compound & space group & case & method & r2SCAN+U mean phonon thermal conductivity κ$_{ph}$ from the Boltzmann transport equation for 50 nm grains at 300 K with the mass of one atomic species altered [W m-1 K-1] \\
\hline
delafossite AgCoO2 & R-3m & temperature: 300, grain: 50, mass of: O, mass: 48.0 & Boltzmann equation in r2SCAN+U, with O's mass set to 48 & 23.05 \\